Relaxed structures from a DFT study of Cu on Ga's site next to Ga on As's site in GaAs (F-43m)

They can include metastable forms and reference structures, such as a clean host or a free molecule. Learned potentials proposed many of the starting structures, and made any amorphous part.

A periodic cell (As127CuGa128, charge -1, net moment 1 μB), relaxed in HSE06:
256
Lattice="-11.3671 11.3671 11.3671 11.3671 -11.3671 11.3671 11.3671 11.3671 -11.3671" pbc="T T T"
Ga 11.423 8.582 -8.582
Ga 8.584 11.426 -8.576
As 7.11 7.109 -7.109
As 12.787 7.119 -7.119
As 9.963 9.961 -7.138
As 7.119 12.787 -7.116
Ga 5.686 5.685 -5.685
Ga 11.369 5.695 -5.695
Ga 8.543 8.541 -5.71
Ga 5.695 11.371 -5.695
Ga 5.683 17.047 -5.682
As 7.079 4.251 -4.251
As 12.786 4.268 -4.268
As 4.257 7.092 -4.256
As 9.94 7.106 -4.271
As 7.11 9.943 -4.273
As 12.786 9.945 -4.268
As 4.268 12.786 -4.268
As 7.102 15.628 -4.257
Ga 5.639 2.826 -2.826
Ga 11.365 2.845 -2.845
Ga 17.064 2.832 -2.832
Ga 2.844 5.663 -2.82
Ga 8.514 5.681 -2.849
Ga 14.211 5.679 -2.841
Ga 5.686 8.521 -2.849
Ga 11.365 8.523 -2.849
Ga 2.845 11.369 -2.845
Ga 8.526 11.366 -2.848
Ga 5.68 14.21 -2.839
Ga 2.835 17.058 -2.837
Ga 1.439 1.353 -1.353
As 7.092 1.419 -1.419
As 12.787 1.421 -1.421
As 18.492 1.42 -1.42
As 4.217 4.225 -1.376
As 9.94 4.262 -1.426
As 15.633 4.259 -1.422
As 1.421 7.103 -1.416
As 7.095 7.097 -1.421
As 12.786 7.103 -1.425
As 4.264 9.945 -1.426
As 9.944 9.943 -1.424
As 1.423 12.789 -1.421
As 7.106 12.786 -1.423
As 4.261 15.631 -1.42
Ga 5.652 0.005 -0.005
Ga 11.366 -0.002 0.001
Ga 17.072 0.001 -0.001
Ga 8.516 2.84 -0.005
Ga 14.215 2.834 -0.003
Ga 0.004 5.689 0.019
Ga 5.665 5.669 -0.002
Ga 11.365 5.679 -0.006
Ga 2.843 8.526 0
Ga 8.521 8.52 -0.005
Ga 14.204 8.526 -0.002
Ga 0 11.37 0.002
Ga 5.683 11.367 -0.004
Ga 11.367 11.365 -0.003
Ga 2.839 14.214 0.002
Ga 0.005 17.068 -0.004
Ga 2.738 2.839 0.1
Cu 22.569 -0.156 0.155
As 1.461 -1.353 1.353
As 7.09 -1.418 1.417
As 12.791 -1.423 1.423
As 18.514 -1.406 1.406
As 4.268 1.433 1.45
As 9.941 1.417 1.416
As 15.638 1.417 1.419
As -1.347 1.463 1.367
As 7.102 4.262 1.42
As 12.786 4.25 1.408
As -1.427 7.112 1.429
As 4.263 7.11 1.424
As 9.944 7.101 1.415
As 1.419 9.947 1.42
As 7.104 9.947 1.416
As -1.423 12.791 1.424
As 4.26 12.788 1.418
As 1.418 15.635 1.422
As -1.404 18.505 1.406
As 4.274 18.458 1.423
As 1.409 4.325 1.502
Ga 5.681 -2.845 2.845
Ga 11.369 -2.846 2.846
Ga 17.081 -2.824 2.824
Ga 2.85 -0.019 2.838
Ga 8.518 -0.003 2.838
Ga 14.217 -0.001 2.841
Ga 11.365 2.833 2.835
Ga 17.054 2.842 2.845
Ga 8.523 5.681 2.837
Ga 14.208 5.666 2.825
Ga -0.002 8.531 2.847
Ga 5.684 8.528 2.839
Ga 11.365 8.52 2.836
Ga -2.847 11.372 2.847
Ga 2.837 11.369 2.841
Ga 8.526 11.363 2.838
Ga -0.002 14.216 2.844
Ga 5.681 14.208 2.839
Ga -2.825 17.077 2.826
Ga 2.844 17.053 2.845
Ga 5.691 2.842 2.854
Ga -0.032 2.861 2.857
Ga -2.847 5.686 2.851
Ga 2.845 5.723 2.881
As 1.422 1.425 4.25
As 12.783 7.075 4.235
As 7.109 -4.265 4.265
As 12.792 -4.27 4.27
As 4.274 -1.424 4.276
As 9.946 -1.421 4.261
As 15.641 -1.424 4.257
As 7.112 1.417 4.273
As 12.79 1.418 4.26
As -1.43 4.283 4.29
As 4.264 4.267 4.27
As 9.943 4.251 4.252
As 15.628 4.259 4.261
As -4.267 7.11 4.267
As 1.416 7.132 4.292
As 7.1 7.1 4.257
As 4.257 9.948 4.259
As 9.94 9.938 4.255
As -1.423 9.952 4.266
As -4.273 12.788 4.27
As 1.419 12.792 4.264
As 7.099 12.783 4.255
As -1.427 15.638 4.261
As 4.264 15.627 4.265
Ga 14.213 8.486 5.644
Ga 5.686 -5.686 5.686
Ga 11.37 -5.697 5.697
Ga 2.844 -2.845 5.681
Ga 8.529 -2.843 5.684
Ga 14.219 -2.845 5.683
Ga 0.005 0.004 5.666
Ga 5.689 -0.004 5.691
Ga 11.369 -0.001 5.682
Ga -2.847 2.845 5.687
Ga 2.835 2.836 5.676
Ga 8.529 2.838 5.688
Ga 14.208 2.841 5.684
Ga -0.004 5.696 5.699
Ga 5.682 5.682 5.687
Ga 11.363 5.668 5.671
Ga -2.844 8.53 5.686
Ga 2.841 8.542 5.7
Ga 8.52 8.516 5.681
Ga 11.371 11.348 5.678
Ga -0.002 11.373 5.688
Ga 5.677 11.364 5.679
Ga -2.853 14.216 5.686
Ga 2.844 14.208 5.688
Ga 8.519 14.208 5.672
As 12.775 9.865 7.042
As 7.109 -7.108 7.107
As 12.781 -7.136 7.136
As 4.264 -4.265 7.107
As 9.951 -4.263 7.107
As 7.112 -1.423 7.111
As 12.793 -1.422 7.101
As -1.419 1.418 7.1
As 4.261 1.42 7.103
As 9.952 1.42 7.109
As 1.422 4.263 7.105
As 7.102 4.256 7.106
As 12.789 4.262 7.104
As -1.424 7.115 7.116
As 4.261 7.106 7.108
As 9.937 7.077 7.084
As 15.631 7.097 7.1
As -4.265 9.947 7.105
As 7.09 9.94 7.089
As 1.419 9.959 7.117
As -1.427 12.793 7.105
As 4.266 12.789 7.108
As 9.921 12.762 7.086
Ga 11.281 -8.531 8.531
Ga 8.519 -5.672 8.526
Ga 5.681 -2.839 8.526
Ga 11.374 -2.842 8.528
Ga 2.839 -0.003 8.52
Ga 8.529 0.001 8.53
Ga 0.001 2.838 8.521
Ga 5.68 2.839 8.524
Ga 11.368 2.846 8.529
Ga -2.838 5.679 8.529
Ga 2.841 5.683 8.525
Ga 8.52 5.68 8.522
Ga -5.676 8.514 8.525
Ga -0.002 8.532 8.534
Ga 5.687 8.522 8.525
Ga 11.334 8.51 8.507
Ga 8.526 11.328 8.525
Ga -2.851 11.372 8.527
Ga 2.848 11.37 8.533
As 4.26 -1.418 9.947
As 9.95 -1.421 9.948
As 1.423 1.42 9.945
As 7.106 1.423 9.947
As -1.415 4.258 9.947
As 4.268 4.268 9.948
As 9.948 4.267 9.949
As -4.256 7.094 9.949
As 1.423 7.107 9.949
As 7.119 7.116 9.947
As 12.789 7.117 9.942
As -7.099 9.918 9.934
As 4.271 9.948 9.95
As -1.427 9.951 9.95
As 10.019 9.999 9.903
As 9.922 -7.086 9.972
As 7.099 -4.255 9.951
Ga 8.583 8.575 11.308
Ga 8.526 -8.526 11.406
Ga 5.677 -5.679 11.37
Ga 8.526 -2.838 11.371
Ga 5.683 0.004 11.367
Ga -2.838 2.837 11.366
Ga 2.845 2.845 11.365
Ga 8.526 2.848 11.368
Ga -5.678 5.676 11.371
Ga 0.002 5.685 11.367
Ga 5.695 5.694 11.363
Ga -8.517 8.528 11.386
Ga -2.849 8.529 11.37
Ga 2.85 8.526 11.368
As 7.09 -7.09 12.794
As 4.257 -4.259 12.786
As 1.419 -1.42 12.787
As 7.104 -1.416 12.788
As -1.417 1.419 12.788
As 4.264 1.426 12.789
As -4.255 4.256 12.79
As 1.425 4.266 12.789
As 7.11 4.272 12.791
As -1.421 7.106 12.788
As 4.274 7.11 12.791
Ga 5.684 -2.839 14.206
Ga 2.843 0 14.208
Ga 0.007 2.839 14.209
Ga 5.685 2.849 14.213
Ga -2.838 5.683 14.21
Ga 2.851 5.684 14.212
As 4.263 -1.424 15.625
As 1.421 1.416 15.631
As -1.416 4.26 15.63
As 4.257 4.256 15.642
Ga 5.665 0.002 17.066
Ga 2.843 2.82 17.071
As 4.217 1.377 18.51
Ga 2.737 -0.1 19.895

A periodic cell (As127CuGa128, charge -2), relaxed in HSE06:
256
Lattice="-11.3671 11.3671 11.3671 11.3671 -11.3671 11.3671 11.3671 11.3671 -11.3671" pbc="T T T"
Ga 11.366 8.526 -8.526
As 12.787 7.103 -7.104
As 9.941 9.942 -7.107
As 7.124 12.809 -7.109
Ga 11.365 5.681 -5.681
Ga 8.514 8.52 -5.686
Ga 5.705 11.387 -5.692
Ga 11.365 11.361 -5.691
As 7.083 4.272 -4.273
As 12.786 4.259 -4.259
As 18.47 4.26 -4.261
As 9.94 7.099 -4.262
As 7.102 9.945 -4.263
As 12.785 9.936 -4.272
As 4.264 12.789 -4.261
As 9.944 12.78 -4.272
Ga 5.664 8.512 -2.861
Ga 5.685 2.84 -2.84
Ga 11.371 2.831 -2.831
Ga 17.051 2.846 -2.846
Ga 8.516 5.673 -2.842
Ga 14.211 5.686 -2.846
Ga 11.363 8.52 -2.844
Ga 2.833 11.387 -2.82
Ga 8.522 11.36 -2.846
Ga 5.679 14.208 -2.846
As 7.109 1.415 -1.416
As 12.787 1.41 -1.41
As 18.477 1.425 -1.426
As 4.252 4.272 -1.442
As 9.941 4.252 -1.417
As 15.628 4.267 -1.422
As 7.099 7.103 -1.426
As 12.785 7.102 -1.42
As 4.262 9.945 -1.423
As 9.945 9.942 -1.421
As 1.416 12.809 -1.401
As 7.099 12.782 -1.426
As 4.258 15.63 -1.422
As 1.423 18.474 -1.42
Ga 0.006 0.003 -0.004
Ga 5.715 -0.02 0.02
Ga 17.053 0.007 -0.007
Ga 2.852 2.842 -0.009
Ga 8.545 2.81 0.02
Ga 14.213 2.84 -0.005
Ga 5.683 5.673 -0.009
Ga 11.366 5.675 0
Ga 17.039 5.688 0.011
Ga 2.838 8.52 -0.011
Ga 8.521 8.519 -0.004
Ga 14.201 8.527 0.005
Ga 5.679 11.36 -0.003
Ga 11.361 11.368 -0.001
Ga 2.837 14.219 0.011
Ga 8.518 14.206 -0.007
Ga 5.685 17.046 -0.005
Ga -0.002 17.058 0.005
Ga 11.437 -0.058 0.057
As 1.424 -1.421 1.42
As 7.145 -1.438 1.437
As 18.469 -1.419 1.419
As -1.417 1.421 1.42
As 4.273 1.416 1.416
As 9.962 1.38 1.437
As 15.646 1.44 1.415
As 1.426 4.262 1.415
As 7.108 4.251 1.416
As 12.784 4.254 1.422
As -1.417 7.107 1.416
As 4.263 7.099 1.415
As 9.945 7.101 1.42
As 15.62 7.106 1.431
As 1.418 9.942 1.416
As 7.103 9.942 1.42
As -1.422 12.788 1.425
As 4.252 12.78 1.419
As 1.418 15.639 1.431
As 7.084 15.613 1.415
As -1.426 18.474 1.425
As 12.83 -1.485 1.484
Cu 11.185 -2.661 2.66
Ga 5.708 -2.847 2.847
Ga 17.027 -2.838 2.837
Ga 2.85 -0.001 2.841
Ga 14.224 -0.005 2.812
Ga 19.891 0.001 2.836
Ga 0.004 2.844 2.838
Ga 5.694 2.831 2.846
Ga 11.372 2.817 2.847
Ga 17.06 2.851 2.836
Ga -2.837 5.691 2.84
Ga 2.844 5.681 2.84
Ga 8.525 5.675 2.841
Ga 14.202 5.677 2.843
Ga -0.001 8.526 2.841
Ga 5.681 8.52 2.838
Ga 11.366 8.525 2.841
Ga -2.846 11.37 2.848
Ga 2.834 11.361 2.84
Ga 8.524 11.368 2.836
Ga -0.004 14.211 2.847
Ga 5.673 14.199 2.836
Ga 2.848 17.056 2.843
Ga 8.582 -0.058 2.912
As 7.125 -4.265 4.264
Ga 12.816 -4.291 4.291
As 18.458 -4.261 4.26
As 10.009 -1.485 4.305
As 4.27 -1.423 4.259
As 15.663 -1.37 4.266
As 1.423 1.42 4.26
As 7.115 1.41 4.262
As 12.789 1.4 4.264
As -1.411 4.272 4.26
As 4.266 4.259 4.261
As 9.947 4.254 4.259
As 15.627 4.259 4.263
As -4.262 7.106 4.265
As 1.421 7.103 4.262
As 7.105 7.102 4.26
As 12.788 7.104 4.263
As -1.422 9.946 4.266
As 4.253 9.936 4.26
As 9.95 9.95 4.26
As 1.418 12.787 4.265
As 7.083 12.768 4.258
As -1.427 15.629 4.268
As 4.265 15.632 4.263
Ga 11.283 -5.608 5.607
Ga 14.133 -2.759 5.608
Ga 5.699 -5.676 5.676
Ga 17.005 -5.672 5.671
Ga 2.848 -2.844 5.677
Ga 8.529 -2.813 5.699
Ga 5.685 0.004 5.688
Ga 11.337 -0.005 5.699
Ga 2.839 2.845 5.686
Ga 8.52 2.84 5.688
Ga 14.2 2.826 5.676
Ga -2.832 2.852 5.679
Ga 0.001 5.689 5.69
Ga 5.679 5.686 5.686
Ga 11.368 5.677 5.677
Ga 17.046 5.681 5.681
Ga -2.842 8.526 5.692
Ga 2.835 8.523 5.69
Ga 8.53 8.527 5.676
Ga -5.684 11.376 5.694
Ga -0.002 11.366 5.692
Ga 5.672 11.356 5.679
Ga -2.851 14.209 5.694
Ga 2.844 14.212 5.681
Ga 8.504 14.187 5.675
As 12.741 -7.063 7.063
As 4.265 -4.263 7.102
As 9.895 -4.266 7.138
As 15.588 -4.216 7.063
As 7.084 -1.415 7.121
As 12.791 -1.37 7.138
As 4.258 1.422 7.103
As 9.94 1.44 7.121
As -4.264 4.263 7.1
As 1.42 4.265 7.107
As 7.103 4.267 7.103
As 12.788 4.259 7.102
As -7.102 7.106 7.108
As -1.42 7.107 7.112
As 4.26 7.104 7.107
As 9.956 7.106 7.095
As 1.417 9.944 7.112
As 7.112 9.948 7.095
As -4.259 9.951 7.115
As -1.426 12.783 7.115
As 4.261 12.789 7.1
Ga 11.38 -8.507 8.506
Ga 8.504 -5.676 8.547
Ga 14.196 -5.672 8.48
Ga 5.673 -2.836 8.535
Ga 11.362 -2.837 8.502
Ga 2.837 -0.011 8.515
Ga 8.518 0.007 8.528
Ga -0.006 2.832 8.516
Ga 5.679 2.846 8.526
Ga 11.361 2.851 8.535
Ga -2.847 5.679 8.527
Ga 2.833 5.691 8.541
Ga 8.536 5.688 8.515
Ga 14.206 5.681 8.521
Ga -5.674 8.52 8.536
Ga 0.005 8.52 8.55
Ga 5.693 8.531 8.516
Ga 11.371 8.528 8.523
Ga -8.515 11.376 8.525
Ga 2.846 11.371 8.527
Ga 8.532 11.37 8.521
Ga -2.822 11.347 8.557
As 12.789 -9.941 9.941
As 9.946 -7.104 9.944
As 12.785 -4.261 9.933
As 9.944 -1.419 9.944
As 1.416 1.401 9.925
As -1.427 4.246 9.927
As 4.264 4.26 9.945
As 7.124 7.108 9.925
As 9.95 9.947 9.946
As 4.279 9.952 9.927
As 7.083 -4.259 9.966
As 4.253 -1.42 9.954
As 7.099 1.425 9.952
As 9.944 4.272 9.954
As -4.253 7.104 9.957
As 1.422 7.102 9.967
As -1.405 9.929 9.987
As -7.094 9.951 9.95
Ga 2.833 2.82 11.346
Ga 5.705 5.691 11.346
Ga 8.531 -8.522 11.364
Ga 11.372 -5.681 11.356
Ga 8.524 -2.837 11.366
Ga 5.679 0.003 11.374
Ga 11.361 0.001 11.366
Ga 8.522 2.845 11.374
Ga -0.03 5.667 11.371
Ga -8.517 8.526 11.367
Ga -2.785 8.455 11.424
Ga 8.523 8.53 11.366
Ga 2.857 8.554 11.371
As 1.424 4.229 12.737
As 4.296 7.101 12.737
As 7.112 -7.095 12.786
As 1.418 -1.417 12.792
As 7.103 -1.42 12.792
As -1.424 1.423 12.786
As 4.262 1.423 12.788
As 7.102 4.263 12.788
As -7.097 7.107 12.789
As -1.358 7.062 12.851
Ga 2.765 5.759 14.126
Ga 5.681 -2.839 14.214
Ga 2.839 0.011 14.214
Ga -0.005 2.864 14.204
Ga 5.664 2.86 14.222
Ga -2.838 5.667 14.179
Ga 8.514 5.686 14.214
As 4.263 -1.415 15.635
As 1.418 1.434 15.627
As 7.099 1.426 15.631
As -1.472 4.229 15.633
As 4.221 4.303 15.583
Ga 0.005 0.011 17.048
Ga 2.829 2.887 17.038
Ga 2.844 -2.84 17.053
As 1.426 -1.415 18.472
As -1.421 1.423 18.471
As 4.252 1.441 18.461

A periodic cell (As127CuGa128), relaxed in DD-r2SCAN (8.6% exact exchange):
256
Lattice="-11.3151 11.3151 11.3151 11.3151 -11.3151 11.3151 11.3151 11.3151 -11.3151" pbc="T T T"
Ga 11.346 8.541 -8.541
Ga 8.532 11.358 -8.52
As 7.075 7.073 -7.073
As 12.728 7.094 -7.093
As 9.914 9.913 -7.094
As 7.084 12.73 -7.079
Ga 5.66 5.656 -5.656
Ga 11.313 5.672 -5.671
Ga 8.498 8.495 -5.675
Ga 5.667 11.316 -5.664
Ga 5.659 16.964 -5.657
Ga 8.481 14.144 -5.648
As 12.726 4.251 -4.251
As 7.041 4.227 -4.227
As 4.241 7.065 -4.237
As 9.892 7.07 -4.247
As 15.559 7.067 -4.241
As 7.077 9.898 -4.25
As 12.727 9.896 -4.244
As 4.247 12.727 -4.247
As 7.068 15.556 -4.234
Ga 5.61 2.808 -2.808
Ga 11.312 2.833 -2.832
Ga 16.978 2.817 -2.817
Ga 2.844 5.66 -2.791
Ga 8.472 5.651 -2.832
Ga 14.144 5.653 -2.829
Ga 5.661 8.485 -2.831
Ga 11.311 8.48 -2.832
Ga 2.831 11.318 -2.829
Ga 8.487 11.313 -2.832
Ga 5.653 14.143 -2.824
As 7.059 1.412 -1.412
As 12.726 1.415 -1.415
As 18.399 1.409 -1.409
As 4.187 4.199 -1.369
As 9.894 4.241 -1.418
As 15.56 4.239 -1.415
As 1.416 7.083 -1.407
As 7.056 7.059 -1.412
As 12.727 7.068 -1.417
As 4.246 9.902 -1.417
As 9.896 9.893 -1.416
As 1.416 12.73 -1.41
As 7.073 12.728 -1.416
As 4.24 15.556 -1.411
Ga 1.446 1.115 -1.115
Ga 5.628 0.007 -0.006
Ga 11.312 -0.001 0.001
Ga 16.985 -0.006 0.006
Ga 8.478 2.826 -0.003
Ga 14.147 2.819 -0.002
Ga 19.793 2.804 0.049
Ga 5.633 5.64 0.006
Ga 0.02 5.685 0.035
Ga 11.312 5.651 -0.005
Ga 16.967 5.656 0.003
Ga 2.834 8.496 0.008
Ga 8.478 8.477 -0.003
Ga 14.142 8.482 -0.004
Ga -0.001 11.32 0.006
Ga 5.658 11.317 -0.001
Ga 11.314 11.309 -0.004
Ga 2.828 14.147 0.007
Ga 0.006 16.981 -0.002
Ga 5.66 16.966 0.003
Ga 2.695 2.853 0.099
Cu 22.446 -0.169 0.169
As 1.46 -1.341 1.342
As 7.054 -1.411 1.411
As 12.731 -1.417 1.417
As 18.423 -1.405 1.405
As -1.343 1.447 1.379
As 4.237 1.431 1.428
As 9.894 1.41 1.411
As 15.564 1.41 1.415
As 7.069 4.242 1.414
As 12.726 4.229 1.402
As -1.423 7.083 1.427
As 4.243 7.08 1.422
As 9.897 7.066 1.408
As 15.555 7.071 1.412
As 1.413 9.905 1.419
As 7.071 9.9 1.411
As 12.728 9.897 1.41
As -1.42 12.731 1.422
As 4.246 12.729 1.419
As 1.412 15.559 1.419
As -1.401 18.409 1.402
As 4.251 18.376 1.416
As 1.396 4.316 1.512
Ga 5.653 -2.831 2.831
Ga 11.312 -2.83 2.83
Ga 16.996 -2.817 2.817
Ga 2.839 -0.006 2.831
Ga 8.476 -0.002 2.825
Ga 14.148 -0.002 2.83
Ga 5.66 2.837 2.838
Ga 11.312 2.819 2.822
Ga 16.975 2.826 2.833
Ga 14.144 5.636 2.81
Ga -2.833 5.658 2.841
Ga 8.484 5.655 2.827
Ga 0 8.495 2.839
Ga 5.66 8.491 2.831
Ga 11.315 8.476 2.82
Ga -2.837 11.318 2.838
Ga 2.827 11.319 2.833
Ga 8.488 11.31 2.822
Ga -0.004 14.148 2.835
Ga 5.66 14.147 2.832
Ga -2.817 16.99 2.82
Ga 2.829 16.975 2.831
Ga -0.033 2.848 2.859
Ga 2.839 5.706 2.88
As 7.075 -4.246 4.246
As 12.738 -4.247 4.247
As 9.898 -1.414 4.242
As 15.568 -1.418 4.239
As 1.415 1.419 4.238
As 7.071 1.411 4.249
As 12.73 1.412 4.241
As 9.896 4.229 4.233
As 15.558 4.238 4.241
As 12.724 7.037 4.213
As -4.247 7.075 4.248
As 7.068 7.067 4.24
As -1.418 9.907 4.249
As 4.24 9.904 4.244
As 9.892 9.888 4.232
As 1.412 12.733 4.248
As 7.076 12.721 4.245
As -1.423 15.563 4.246
As 4.244 15.557 4.248
As 4.251 -1.416 4.254
As 4.244 4.248 4.256
As -1.426 4.264 4.277
As 1.409 7.102 4.278
Ga 0.006 0.002 5.649
Ga 11.312 5.637 5.645
Ga 14.154 8.435 5.61
Ga 11.336 11.28 5.63
Ga 5.66 -5.659 5.659
Ga 11.309 -5.654 5.654
Ga 2.829 -2.83 5.655
Ga 8.486 -2.827 5.656
Ga 14.152 -2.828 5.661
Ga 5.66 -0.003 5.664
Ga 11.315 0.002 5.656
Ga 2.823 2.825 5.658
Ga 8.486 2.825 5.66
Ga 14.144 2.826 5.658
Ga -0.003 5.67 5.678
Ga 5.659 5.657 5.666
Ga -2.831 8.489 5.66
Ga 2.829 8.505 5.68
Ga 8.482 8.474 5.657
Ga -0.003 11.321 5.664
Ga 5.652 11.313 5.659
Ga -2.843 14.147 5.665
Ga 2.829 14.144 5.663
As 12.711 9.803 6.999
As 7.079 -7.08 7.08
As 12.762 -7.082 7.082
As 9.909 -4.241 7.077
As 7.078 -1.416 7.078
As 12.733 -1.412 7.069
As -1.412 1.411 7.071
As 4.24 1.411 7.074
As 9.903 1.413 7.075
As 1.415 4.244 7.077
As 7.068 4.235 7.075
As 12.73 4.238 7.071
As 9.889 7.038 7.052
As -1.419 7.082 7.086
As 4.242 7.074 7.078
As 15.559 7.059 7.067
As -4.246 9.901 7.073
As 1.411 9.913 7.087
As 7.063 9.895 7.061
As -1.421 12.733 7.074
As 4.245 12.73 7.076
As 9.896 12.672 7.067
Ga 11.154 -8.355 8.356
Ga 8.485 -5.649 8.481
Ga 5.66 -2.832 8.484
Ga 11.321 -2.819 8.49
Ga 2.828 -0.007 8.483
Ga 8.489 0.003 8.49
Ga 0 2.825 8.484
Ga 5.653 2.824 8.488
Ga 11.315 2.831 8.49
Ga 8.481 5.648 8.486
Ga -2.829 5.656 8.49
Ga 2.829 5.658 8.489
Ga 14.138 5.658 8.49
Ga -5.655 8.477 8.478
Ga -0.003 8.493 8.496
Ga 5.66 8.483 8.49
Ga 11.282 8.456 8.467
Ga -2.837 11.318 8.489
Ga 2.832 11.318 8.496
Ga 8.478 11.266 8.512
As 7.076 -4.245 9.909
As 4.246 -1.419 9.901
As 9.903 -1.411 9.904
As 1.416 1.41 9.9
As 7.073 1.416 9.903
As -1.412 4.241 9.902
As 4.247 4.247 9.903
As 9.903 4.244 9.905
As -4.244 7.067 9.905
As 1.415 7.075 9.904
As 7.084 7.079 9.901
As 12.73 7.077 9.896
As -7.078 9.888 9.884
As -1.421 9.904 9.906
As 4.249 9.901 9.905
As 9.972 9.936 9.868
As 9.896 -7.067 9.958
Ga 8.488 -2.821 11.32
Ga 5.658 0.001 11.313
Ga -2.826 2.825 11.313
Ga 2.831 2.829 11.312
Ga 8.487 2.832 11.318
Ga 0 5.659 11.314
Ga 5.667 5.664 11.314
Ga -8.476 8.484 11.321
Ga -2.839 8.49 11.317
Ga 2.833 8.485 11.318
Ga 8.532 8.52 11.272
As 7.063 -7.061 12.736
As 7.071 -1.411 12.73
As -1.412 1.411 12.726
As 4.246 1.417 12.728
As -4.237 4.237 12.731
As 1.418 4.246 12.727
As 7.077 4.25 12.732
As -1.417 7.074 12.729
As 4.253 7.076 12.733
Ga 5.66 -2.831 14.139
Ga 2.834 -0.007 14.134
Ga 0.006 2.825 14.135
Ga 5.661 2.831 14.145
Ga -2.829 5.659 14.142
Ga 2.837 5.655 14.143
As 1.416 1.407 15.547
As 4.243 -1.422 15.551
As 7.056 1.412 15.572
As -1.406 4.238 15.556
As 4.241 4.237 15.566
Ga 5.633 -0.006 16.99
Ga -2.83 2.834 16.964
Ga 2.844 2.792 16.97
As 4.187 1.369 18.431
Ga 2.695 -0.099 19.777
